Calculated properties

Q: What does r2SCAN meta-GGA give for orthorhombic lutetium iron telluride Lu7Fe2Te2(010) surface in Imm2, orthorhombic (treated as non-magnetic)?
A: The surface energy γ is 0.75 J/m².